Calculated properties

With r²SCAN shifted to the HSE06 gap, we obtain for K3Rh2IrSe6 (C2/m) a refractive index at 589 nm (perpendicular to the ab plane) of 3.14, a refractive index at 589 nm (along b) of 4.24 and a refractive index at 589 nm (along a) of 4.27.
Calculations on CsScH2As2O8 (P21/c, no. 14) with r²SCAN yield a nearest neighbours (H–O) of 0.98 Å, a nearest neighbours (As–O) of 1.66 Å, a nearest neighbours (Sc–O) of 2.07 Å and a nearest neighbours (Cs–O) of 3.05 Å.
Calculations on Ni8Pt6Cu (P-1, no. 2) with r²SCAN yield a magnetisation of 0.52 T and a spin polarisation at Fermi level of -64 %.
Calculations on PtCuSb4 (P21/c, no. 14) with r²SCAN yield an interband ε2 (3 eV) of 21 and an interband ε2 (5 eV) of 6.7.
With r²SCAN, we obtain for Rb2NaReO4 (I-4, no. 82) an energy above hull of 36 meV/atom, a cohesive energy of 4.49 eV/atom, a density of 4.97 g/cm³ and a formation energy with spin-orbit coupling of -1.798 eV/atom.
With r²SCAN, we obtain for Na2LaReN4 (Pmn21, no. 31) a computed least direct gap of 2.89 eV and a computed band gap with spin-orbit coupling of 2.82 eV.
Calculations on MgPd4Au (Cmmm, no. 65) with r²SCAN yield a unscreened plasma energy of free electrons of 5.11 eV, a least unscreened plasma energy over polarisations of 4.95 eV, a plasmonic quality −ε1/ε2 at 633 nm of 0.47, a sunlight absorbed by an opaque piece of 33 %, a daylight through a 10 nm film of 27 % and a width of hyperbolic range of 0.00 eV.
Calculations on Y2InAs (Cmcm, no. 63) with r²SCAN+rVV10 yield a quadrupole coupling size (As) of 47.6 MHz and a highest NQR line (As) of 23.8 MHz.
With r²SCAN, we obtain for RbNaCeBr6 (P-31c, no. 163) a r2SCAN gap without the coupling of 1.52 eV.
Calculations on ScCoGe (P4/nmm, no. 129) with r²SCAN yield a unscreened plasma energy of free electrons of 2.73 eV, a least unscreened plasma energy over polarisations of 2.60 eV, a lowest plasmon of 16.69 eV, a sunlight absorbed by an opaque piece of 50 %, a daylight through a 10 nm film of 29 % and a width of hyperbolic range of 0.00 eV.
Calculations on BaPr2MnS5 (I4/mcm, no. 140) with r²SCAN yield a distance to the next valence band of its spin of 0.00 eV.
Calculations on CsTiW2O8 (C2/m) with r²SCAN+U yield a computed least direct gap of 1.43 eV and a computed band gap with spin-orbit coupling of 1.29 eV.
With r²SCAN, we obtain for La2Ni4P3 (I-4m2, no. 119) a nearest neighbours (Ni–P) of 2.23 Å and a nearest neighbours (La–P) of 2.99 Å.
With r²SCAN+rVV10, we obtain for BeSb2F12 (P1, no. 1) a hole mass (at 13° from [1−10]) of 11 m_e and a hole mass (at 12° from [110]) of 16 m_e.
Calculations on K2NaAlAs2 (Ibam, no. 72) with r²SCAN+rVV10 yield a quadrupole coupling size (Na) of 2.64 MHz, a highest NQR line (Na) of 1.41 MHz, a field gradient Vzz (Al) of 0.089 ×10²¹ V/m², a field gradient's asymmetry (Al) of 0.19, a quadrupole coupling size (Al) of 0.317 MHz and a highest NQR line (Al) of 0.094 MHz.
With r²SCAN+rVV10, we obtain for C18H20N6O6 (P-1, no. 2) an electrons per atom (filled shells, N 2p) of 3.0 and a band centre from the valence band top (filled shells, N 2p) of -6.47 eV.
With r²SCAN, we obtain for Sr2Pt4GeSb3 (P-4m2, no. 115) a mean Bader charge (Sr) of 1.45 e, a mean Bader charge (Pt) of -1.05 e, a mean Bader charge (Ge) of 0.24 e and a mean Bader charge (Sb) of 0.35 e.
Calculations on LaRh (Cmcm, no. 63) with r²SCAN yield a mean Bader charge (La) of 1.28 e and a mean Bader charge (Rh) of -1.28 e.
With r²SCAN+U shifted to the HSE06 gap, we obtain for La2FeGaO6 (P21/c, no. 14) a refractive index at long wavelengths of 2.14, an electronic permittivity of 4.58, a refractive index at 589 nm of 2.20, a birefringence at long wavelengths of 0.030, a birefringence at 589 nm of 0.032 and a Abbe number of 27.
Calculations on Y3Mg3PtSi2 (P-62m, no. 189) with r²SCAN yield an elastic constant (C11) of 142 GPa, an elastic constant (C12) of 37.2 GPa, an elastic constant (C13) of 58.8 GPa, an elastic constant (C33) of 137 GPa and an elastic constant (C44) of 75.5 GPa.
Calculations on La2MgIn (Fm-3m, no. 225) with r²SCAN yield an interband ε2 (0.5 eV) of 11, an interband ε2 (0.75 eV) of 50, an interband ε2 (1 eV) of 47, an interband ε2 (1.25 eV) of 34, an interband ε2 (1.5 eV) of 28 and an interband ε2 (2 eV) of 22.
With r²SCAN, we obtain for La(CO3)F (P-62m) a mean Bader charge (La) of 2.36 e, a mean Bader charge (C) of 2.38 e, a mean Bader charge (O) of -1.32 e and a mean Bader charge (F) of -0.79 e.
With r²SCAN, we obtain for Zr4MnRu3 (P4/mmm, no. 123) an absorption of a small sphere in water (400 to 700 nm) of 12 μm²/μm³ and an absorption of a small sphere in water (700 to 1350 nm) of 4.6 μm²/μm³.
Calculations on RbNiThS3 (Cmcm, no. 63) with HSE06 yield a computed least direct gap of 2.30 eV and a computed band gap with spin-orbit coupling of 2.26 eV.